Calculated properties

crystal  symmetry  case  method  remark  result
wurtzite BeO  P63mc  P on Be's site  r2SCAN with HSE06 band edges  an unsure finite-size correction; the host's gap may be too narrow  (5-/3-) defect level above the top of the valence band 8.80 eV; (5-/3-) defect level below the bottom of the conduction band 0.77 eV
monoclinic As2Se3  P21/c  Pd on As's site, on the 4e site with 3 Se neighbours at a mean 2.42 Å  HSE06  less sure for a partly filled d or f shell  (0/1+) defect level above the top of the valence band 0.43 eV; (0/1+) defect level below the bottom of the conduction band 1.60 eV; (1-/0) defect level above the top of the valence band 1.02 eV; (1-/0) defect level below the bottom of the conduction band 1.02 eV
alpha-GeTe  R3m  interstitial Na  HSE06 + a hydrogenic model with r2SCAN's band mass  a lower state may be missing; spin-orbit coupling matters here, and is left out; this method missed its lab check  (0/1+) defect level above the top of the valence band 0.72 eV; (0/1+) defect level below the bottom of the conduction band 0.00 eV
GaAl3P4  P-43m, #215  interstitial Mn atom (Mn_i), chemically ordered alloy  r2SCAN with HSE06 band edges  a lower state may be missing; less sure for a partly filled d or f shell  (1+/2+) defect level above the top of the valence band 1.34 eV; (1+/2+) defect level below the bottom of the conduction band 0.97 eV; (0/1+) defect level above the top of the valence band 1.89 eV; (0/1+) defect level below the bottom of the conduction band 0.42 eV
Pd interstitial in hydrogenated amorphous silicon nitride (a-SiN:H, 20 at.% H)  -  averaged over the lowest-energy site in each cell  DD-PBE0 on r2SCAN geometries  not checked against measurements; the glass is a bond-switching model; the guest binds to a flaw of the glass in some cells  (1+/2+) defect level above the top of the valence band 1.70 eV; (0/1+) defect level above the top of the valence band 2.49 eV; (1-/0) defect level above the top of the valence band 4.14 eV
MgZn7Se8  F-43m  interstitial P, an ordered alloy  DD-RSH-CAM  a lower state may be missing; a charge may not be stable; this method missed its lab check  (0/1+) defect level above the top of the valence band 1.79 eV; (0/1+) defect level below the bottom of the conduction band 1.41 eV; (1-/0) defect level above the top of the valence band 2.02 eV; (1-/0) defect level below the bottom of the conduction band 1.18 eV
hafnon (hafnium silicate)  -  Hf-site La (LaHf), spin magnetic moments of 1 and 0 μB in charge states 0 and -1, respectively  HISS  this method missed its lab check  (1-/0) defect level above the top of the valence band 0.96 eV; (1-/0) defect level below the bottom of the conduction band 7.25 eV
anatase TiO2  I41/amd  Bi on Ti's site, net spin 0 μB at charge +1 and 1 μB at charge 0  HSE06  one charge is never the lowest (negative U)  (0/1+) defect level above the top of the valence band 2.93 eV; (0/1+) defect level below the bottom of the conduction band 0.75 eV
Aurivillius-phase strontium bismuth tantalate  Cmc21, #36  Ta-site Cd (CdTa)  HSE06  a charge may not be stable; the carriers may be the host's own; the host's gap is unsure  (1+/2+) defect level above the top of the valence band 0.47 eV; (1+/2+) defect level below the bottom of the conduction band 3.29 eV
aluminum nitride  -  Zr–Mg defect pair (ZrAl–MgAl), minimum-energy configuration at every charge state  HSE06  not checked against measurements  (1-/0) defect level above the top of the valence band 5.02 eV; pressure coefficient of ε(0/-1) − E_V 10 meV/GPa; pressure coefficient of the (0/-1) transition level relative to the conduction band, as depth below the CBM 34 meV/GPa
cadmium telluride  -  Cd-site Ta (TaCd), spin magnetic moments of 1 and 2 μB in charge states +2 and +1, respectively  HISS  this method missed its lab check  (1+/2+) defect level above the top of the valence band 0.47 eV; (1+/2+) defect level below the bottom of the conduction band 1.38 eV
theta-alumina  -  Si–N defect pair (SiAl–NO), minimum-energy configuration at every charge state  DD-r2SCAN  the pair may not be bound; not checked against measurements  (1+/2+) defect level above the top of the valence band 1.27 eV; pressure coefficient of ε(+2/+1) − E_V -13 meV/GPa; pressure coefficient of the (+2/+1) transition level relative to the conduction band, as depth below the CBM 58 meV/GPa
zinc-blende GaSb  F-43m  vacancy of Sb, net spin 0 μB at charge +1 and 1 μB at charge 0  HISS  one charge is never the lowest (negative U); this method missed its lab check  (0/1+) defect level above the top of the valence band 0.65 eV; (0/1+) defect level below the bottom of the conduction band 0.43 eV
ferroelectric lithium tantalate  -  interstitial W atom (W_i)  HSE06  a lower state may be missing; spin-orbit coupling matters here, and is left out; less sure for a partly filled d or f shell; the host's gap is unsure; the guest may have taken a host atom's site; this method missed its lab check  (0/2+) defect level above the top of the valence band 4.41 eV; (0/2+) defect level below the bottom of the conduction band 1.02 eV
BN  F-43m  Si on B's site next to Si on B's site, in its lowest form at each charge  DD-r2SCAN  not checked against measurements  (0/1+) defect level above the top of the valence band 4.96 eV; pressure coefficient of ε(+1/0) − E_V 4 meV/GPa; pressure coefficient of the (+1/0) transition level relative to the conduction band, as depth below the CBM 0 meV/GPa
stibnite Sb2S3  Pnma  interstitial Ti  G0W0 from r2SCAN + r2SCAN+rVV10 relaxation energies  a lower state may be missing; less sure for a partly filled d or f shell; not converged with the cell's size; not checked against measurements  (3+/4+) defect level above the top of the valence band 1.09 eV